Simulation summary

Calculations on Bi4RuBr2 (space group I4/m) (+2% (110) biaxial strain) with r2SCAN+D3(BJ) (remark: doubtful: the cells may differ in a second way, such as a distortion that only some of them made, so their differences needn't come from the stated change) yield a conduction-band effective mass of 0.59 m₀.

Calculations on Co4Ni2Pd3 (space group Immm) with DFT (r2SCAN) yield a cell volume per atom of 12.3 Å³ per atom.

With optB88-vdW, we obtain for Ag2Pd5Te (space group I4mm) (-2.4% [001] uniaxial strain) a mean density of states in a window of roughly ±0.2 eV centred on E_F of 0.441 states/eV per atom.

Calculations on NiPtBa2Sb2 (space group P-6m2) with PBEsol+SOC yield a magnetic moment per atom of 0.04 μ_B/atom.

With WC, we obtain for PbSn4SiN2 (space group P2/m) a cell volume per atom of 20.0 Å³ per atom.

Calculations on Cs2Cd2AsBi (space group P4mm) with PET-OMAD-S (machine-learned potential) yield a formation energy of -0.37 eV per atom.

With BEEF-vdW, we obtain for PdPtSn2S6 (space group Cm) a calculated VBM–CBM gap of 1.01 eV.

Calculations on Ni2Li2TeO6 (space group C2/m) with DFT (PBEsol) (remark: not the ground state; doubtful) yield a hole conductivity effective mass (directional harmonic mean) of 5.504 m₀.

With DFT (r2SCAN), we obtain for MnCoGe (space group I4mm) (remark: doubtful: it relaxed to a cell whose proportions differ from the given one's by over 8%) a mean density of states in a window of roughly ±0.2 eV centred on E_F of 0.694 states/eV per atom, an average Fermi velocity of 3.251 10⁵ m/s, a spin polarization near the Fermi level of -60.14 %, a Hill-averaged shear modulus G_H of 40.62 GPa, an aggregate Young's modulus Y (VRH) of 108.5 GPa and a second-order elastic constant C11 of 130.8 GPa.

Calculations on CdMgS2 (space group Cm) with DFT (PBEsol) yield a calculated VBM–CBM gap of 2.02 eV.

With OFR2, we obtain for BaRu2SiP (space group I4mm) (-2% uniaxial strain along [001]) a mean density of states in a window of roughly ±0.2 eV centred on E_F of 0.406 states/eV per atom, a total energy per atom referenced to zero strain of 1.514 meV per atom and a longitudinal stress in uniaxial tension (+) or compression (−) of -1.230 GPa.

Calculations on Zn4RhIrCa2 (space group Amm2) with vdW-DF-cx yield a mean density of states in a window of roughly ±0.2 eV centred on E_F of 0.400 states/eV per atom.

With hybrid DFT (HSE06), we obtain for AlScY6N8 (space group P2/m) a formation energy of -1.74 eV per atom.

With DFT (PBEsol), we obtain for Ru8Cr (space group I4/mmm) (remark: without LO-TO splitting) a highest Γ-point phonon frequency of 242 cm⁻¹.

With hybrid DFT (HSE06), we obtain for Ni2SSe (space group P-4m2) (remark: doubtful) a calculated VBM–CBM gap of 0.82 eV.

With SevenNet-0 (machine-learned potential), we obtain for CdK2Si (space group Cmcm) a cell volume per atom of 33.1 Å³ per atom.

Calculations on Ti3Nb2ZrGe2Si (space group Amm2) (+2.4% (010) biaxial strain) with DFT (r2SCAN) yield a mean density of states in a window of roughly ±0.2 eV centred on E_F of 0.312 states/eV per atom, a total energy per atom referenced to zero strain of 16.64 meV per atom and a mean in-plane stress σ_∥ (positive = tensile) of 6.519 GPa.

Calculations on FeTa6Sb2 (space group P-62m) with hybrid DFT (HSE06) yield a mean density of states in a window of roughly ±0.2 eV centred on E_F of 0.433 states/eV per atom.

With MACE-MPA-0 (machine-learned potential), we obtain for BiInRbH (space group P3m1) a formation energy of -0.23 eV per atom.

Calculations on Co5Cr2Ta (space group Cmmm) with r2SCAN+rVV10 yield a cell volume per atom of 11.2 Å³ per atom.

Calculations on MoTi4Si3 (space group Cmmm) (6 GPa) with PET-OMAD-S (machine-learned potential) yield a cell volume per atom of 14.0 Å³ per atom.

With DFT (r2SCAN), we obtain for RuO2 (space group P42/mnm) (-2% biaxial strain in the (001) plane) a mean density of states in a window of roughly ±0.2 eV centred on E_F of 0.476 states/eV per atom, a total energy per atom referenced to zero strain of 12.44 meV per atom and a mean in-plane stress σ_∥ (positive = tensile) of -9.614 GPa.

With GFN1-xTB (tight binding), we obtain for Ga3BP4 (space group I-42m) (3 GPa) a cell volume per atom of 19.0 Å³ per atom.

Calculations on MgInF5 (space group Immm) with r2SCANh yield a calculated minimum direct band gap of 6.122 eV.